DFT results

We ran PET-OMat-S (machine-learned potential) on Cd2Ge2P3Sb (#5) and found that its Hill-averaged shear modulus G_H is 30.56 GPa, its polycrystalline Young's modulus (Hill) is 77.31 GPa, its Voigt-Reuss-Hill Poisson ratio ν_VRH is 0.265, its speed of sound (longitudinal, polycrystalline) is 4.459 km/s, its polycrystalline transverse sound velocity is 2.522 km/s and its elastic-constant Debye temperature T_D is 284.6 K.
We ran PET-OMAD-S (machine-learned potential) on B4As3P (#8) and found that its Hill-averaged shear modulus G_H is 110.7 GPa, its polycrystalline Young's modulus (Hill) is 261.9 GPa, its maximum zone-centre vibrational frequency of the computational cell is 728.3 cm^-1, its mixing energy relative to BP and BAs in the P63mc structure is 11.84 meV/atom, its Voigt-Reuss-Hill Poisson ratio ν_VRH is 0.182 and its empirically predicted hardness H_V is 16.72 GPa.